Computed values

r²SCAN on r²SCAN+rVV10 geometries predicts that a Cl atom (bonded to Zr, and to Hf of the surface; one of 2 alike) of intact adsorbed ZrCl4 on amorphous HfO2 with 6.7 F per nm² (coverage 0.84 per nm²) (remark: one small patch, and a learned potential made the glass; the surface is metastable, as it has a lower form; a bond of the surface opens) has a Bader effective charge of chlorine in the ground state of -0.63 e, a final-state Bader charge of Cl, including the core-hole charge of 0.07 e, a ΔN_Bader of the adsorbate (core-hole state minus ground state, overestimates charge transfer) of 0.17 and an initial-state ΔBE(Cl 2p3/2) range across like atoms (max − min) of 0.23 eV.